Simulation summary

a-InGaZnO4, O atom (of a hydroxyl; neighbours Ga at 1.91 Å (which has 5 O), In at 2.27 Å (6 O), In at 2.57 Å (6 O); H at 0.982 Å; 0.98 Å from the defect) at interstitial H (charge +1; as a hydroxyl; nearest metals Ga at 2.4 Å, In at 2.5 Å, In at 2.7 Å, In at 2.9 Å and In at 3.0 Å), 1 eV broadening, energy scale calibrated to ZnO's measured peak by LAK with a full core hole on r²SCAN geometries (remark: such values missed their lab check; a learned potential made the glass) → leading-edge position of the O K-edge XAS at σ_abs = 0.25 Mb 533.38 eV, O K-edge XAS centroid (528–548 eV) 539.53 eV, O K-edge XAS peak position (1st of 4 peaks) 536.0 eV, position of the 2nd of 4 oxygen K-edge absorption peaks 539.0 eV, hν at O K-edge XAS peak 3 of 4 542.4 eV, O K-edge XAS peak position (4th of 4 peaks) 544.0 eV